First-principles data

According to DFT (r2SCAN), the (130) CoFe<sub>5</sub> surface [#65] (terminated by half a layer of Fe<sub>2</sub>Co over 3 Fe) has a work function of 3.86 eV.
According to DFT (r2SCAN), the (001) MoP surface [#109] (terminated by P over Mo) has a work function of 5.37 eV.
At the DFT (r2SCAN) level, the (011) SnAl<sub>2</sub>Ba<sub>3</sub>Si surface [#44] (terminated by Ba over Si) shows a work function of 2.16 eV.
According to DFT (r2SCAN), the (110) NiSb<sub>3</sub> surface [#204] (terminated by half a layer of Sb over 2 Sb) has a work function of 4.54 eV.
At the DFT (r2SCAN) level, the (010) V<sub>4</sub>CaO<sub>6</sub> surface [#63] (terminated by 2 O over O) shows a work function of 4.26 eV.
At the DFT (r2SCAN) level, the (112) Al<sub>7</sub>CuLa<sub>2</sub> surface [#99] (terminated by half a layer of Al over Al and La<sub>2</sub>Al<sub>4</sub>) shows a work function of 3.88 eV.
At the DFT (r2SCAN) level, the (101) surface of CaNi2Si2 [I4/mmm] (ending in Ni over Si) shows a work function of 4.98 eV.
In the lab, TiO (phase not stated) shows a work function of 4.7 eV (photoemission spectroscopy). At the DFT (r2SCAN) level, the (10-10) epsilon-TiO surface (terminated by O over Ti) shows a work function of 3.97 eV.
According to DFT (r2SCAN), the (101) IrSr<sub>2</sub>O<sub>4</sub> surface [#139] (terminated by Sr over O) has a work function of 2.23 eV.
At the DFT (r2SCAN) level, the (100) Ta<sub>3</sub>Zr<sub>3</sub>N surface [#227] (terminated by Zr over 2 Ta) shows a work function of 3.84 eV.
At the DFT (r2SCAN) level, the (11-20) RhCoCa<sub>3</sub>O<sub>6</sub> surface [#167] (terminated by 2 Ca over 2 O) shows a work function of 3.17 eV.
At the r²SCAN+rVV10 level, the (01-12) La<sub>8</sub>GeSe<sub>3</sub>S<sub>4</sub> surface [#166] (terminated by La<sub>4</sub>GeSeS<sub>2</sub> over La<sub>4</sub>Se<sub>2</sub>S<sub>2</sub>) shows a work function of 2.54 eV.
At the DFT (r2SCAN) level, the (210) IrTiP surface [#62] (terminated by P over Ti) shows a work function of 4.40 eV.
According to DFT (r2SCAN), the (11-21) InPtLa surface [#189] (terminated by PtIn over La) has a work function of 3.73 eV.
According to DFT (r2SCAN), the (111) IrCr<sub>3</sub>N surface [#221] (terminated by N over Cr<sub>3</sub>Ir) has a work function of 5.14 eV.
At the r²SCAN+U level, the (001) Ti<sub>4</sub>CO<sub>5</sub> surface [#12] (terminated by half a layer of O over O and Ti) shows a work function of 4.79 eV.
According to DFT (r2SCAN), the (101) Al<sub>2</sub>Ga<sub>2</sub>Ca surface [#139] (terminated by half a layer of Ca over Al) has a work function of 3.17 eV.
At the DFT (r2SCAN) level, the (001) Ir<sub>2</sub>NbTiLa surface [#119] (terminated by Ir over TiNb) shows a work function of 4.11 eV.
At the DFT (r2SCAN) level, the (101) surface of Ca2Al3Si4 [Cmc21] (ending in Ca over Si) shows a work function of 3.60 eV.
According to DFT (r2SCAN), the (10-10) SnZnY surface [#194] (terminated by half a layer of Y over ZnSn) has a work function of 3.29 eV.
At the DFT (r2SCAN) level, the (011) AlMo<sub>2</sub>W surface [#40] (terminated by Mo over WMoAl) shows a work function of 4.13 eV.
At the DFT (r2SCAN) level, the (111) Sn<sub>3</sub>Eu surface [#221] (terminated by Sn3Eu over Sn3Eu) shows a work function of 3.69 eV.
At the DFT (r2SCAN) level, the (110) surface of MgHg2 [I4/mmm] (ending in MgHg2 over MgHg2) shows a work function of 3.95 eV.
According to DFT (r2SCAN), the (0001) MAX-phase GaCr<sub>2</sub>N surface (terminated by half a layer of Ga over Cr) has a work function of 4.64 eV.